Computed values

According to r2SCAN, the orthorhombic NdMg5Ni(0 0 1) surface (Cmcm) (NM calculation) has a surface energy of 0.94 J m⁻². According to r2SCAN, the rhombohedral Y3Pd2(10-11) surface (R-3) has a surface energy of 1.04 J m⁻². According to r2SCAN, the (110) surface of chalcopyrite InGaP2 (I-42d) has a surface energy of 0.79 J m⁻². According to r2SCAN, the orthorhombic La5Ge4(0 1 0) surface (Pnma) has a surface energy of 0.90 J m⁻². At the r2SCAN+rVV10 level, the orthorhombic Sc4PS2(1 3 0) surface (Cmcm) shows a surface energy of 1.12 J m⁻². At the r2SCAN level, the orthorhombic Ca2CdP2(1 5 0) surface (Cmc2_1) shows a surface energy of 0.86 J m⁻². According to r2SCAN+rVV10, the (33-1) surface of HgCd2S3 (Cc) has a surface energy of 0.51 J m⁻². At the r2SCAN+rVV10 level, the rhombohedral Rb4SrI6(21-31) surface (R-3c) (remark: perhaps lowered by a distortion) shows a surface energy of 0.23 J m⁻². According to r2SCAN, the (01-15) surface of Ba3Ga4O9 (R-3m) (remark: perhaps lowered by a distortion) has a surface energy of 0.60 J m⁻². According to r2SCAN, the monoclinic Mg8MnIn7F40(0 1 0) surface (C2) has a surface energy of 0.50 J m⁻². At the r2SCAN level, the monoclinic GeSeS(1 0 0) surface (P2_1/c) shows a surface energy of 0.04 J m⁻². At the r2SCAN level, the tetragonal Er2TeO6(1 0 0) surface (P4_2/mnm) shows a surface energy of 1.38 J m⁻². According to r2SCAN+rVV10, the triclinic Ag3BiTe4(0 1 2) surface (P-1) has a surface energy of 0.44 J m⁻². According to r2SCAN, the triclinic ordered MgSn0.5Ge0.5As0.0625P1.9375(0 2 -3) surface (P1) has a surface energy of 0.83 J m⁻². At the r2SCAN level, the orthorhombic MgCoAl4(1 1 0) surface (Cmcm) shows a surface energy of 1.31 J m⁻². At the r2SCAN level, the rhombohedral Fe8Ga(0001) surface (R-3) shows a surface energy of 2.55 J m⁻².